Q: What does transition-state theory on r2SCAN+rVV10 give for tetrakis(dimethylamido)hafnium adsorbed on a full inhibitor layer of butanethiol (bound by BuSH → C4H9S* + H*; 0.7 per nm²) on dried amorphous SiO2, with strained, exposed Si and 1.4 free OH per nm² (1.45 nm² cell, gas at 10 Pa) (remark: not checked against measurements; one patch of a glass that a learned potential made; the slab has a lower form; with estimated vibrations)?
A: The log10 θ_eq of the intact molecule at 250 °C, neglecting reactions is -1.0.

Q: What does transition-state theory on optB88-vdW//r2SCAN+rVV10 give for tetrakis(tert-butoxo)hafnium adsorbed on bare W(110) (1.48 nm² cell, gas at 10 Pa) (remark: not checked against measurements)?
A: The log10 θ_eq of the intact molecule at 250 °C, neglecting reactions is 0.0.

Q: What does transition-state theory on rev-vdW-DF2//r2SCAN+rVV10 give for diethyl sulfide adsorbed on clean ruthenium (0001) surface (1.01 nm² cell, gas at 10 Pa) (remark: this method missed its lab check on desorption)?
A: The log10 θ_eq of the intact molecule at 250 °C, neglecting reactions is 0.0.